Simulation summary

Within PBEsol+SOC, YBr3 (P63/m) is found to have a mean electron effective mass of 1.36 m_e.
Within AM05, Ag2POF5 (Imm2) is found to have a mean electron effective mass of 0.56 m_e.